DFT results

At the r2SCAN level, Cs2 F3 Hf1 O9 Ta3 (P-43m, #215) shows a K_0 of 101 GPa. At the r2SCAN level, Rb4Nb9O16 (Cm) shows a K_0 of 121 GPa.